{"compound": "ordered Ba0.75Ca0.25S", "space_group": "#123", "system": "with the lattice vectors of Ba3CaSe4", "method": "r²SCAN", "theoretical band gap [eV]": 2.66}
{"compound": "SnIn2ZnN4", "space_group": "#25", "method": "PET-OMat-S (machine-learned potential)", "shear modulus (Hill average) [GPa]": 57.25, "Young's modulus (Hill average) [GPa]": 148.0, "highest zone-centre vibration of the computed cell [cm⁻¹]": 605.7, "Poisson's ratio (Hill average)": 0.292, "longitudinal speed of sound in a polycrystal [km/s]": 5.493, "transverse speed of sound in a polycrystal [km/s]": 2.975}
{"compound": "MgMoO4", "space_group": "I41/amd", "method": "MS1", "remark": "doubtful: it includes the strain energy of another functional's geometry", "energy relative to the Cmcm structure [meV/atom]": 80.20}
{"compound": "GaAl3Ba2O8", "space_group": "#1", "method": "r²SCAN", "volume [Å³/atom]": 15.1}